Q: What does r²SCAN+U shifted to the HSE06 gap give for triclinic CrTi2V3(PO4)6 (P1, #1)?
A: The refractive index n for 589 nm light polarised at 48° to the c axis is 1.79, the n(589 nm) at 48° from the b axis is 1.80 and the refractive index at 589 nm in a direction 25° from the a axis is 1.88.

Task: estimate the r²SCAN+rVV10 shifted to the HSE06 gap result for trigonal TlPbInCl6 (P312, #149).
Answer: refractive index at 589 nm (E ⊥ c) 1.96 and index of refraction along c at a wavelength of 589 nm 1.91

Task: estimate the r²SCAN+rVV10 shifted to the HSE06 gap result for trigonal NaLiPaBr6 (P-31c, #163).
Answer: refractive index at 589 nm (E ⊥ c) 1.81 and index of refraction along c at a wavelength of 589 nm 1.80

Task: estimate the r²SCAN shifted to the HSE06 gap result for K2Cr2TiS6 (C2/m).
Answer: refractive index n for 589 nm light polarised normal to (001) 2.52, refractive index at 589 nm in a direction 28° from the a axis 4.21 and n(589 nm) at 28° from the b axis 4.73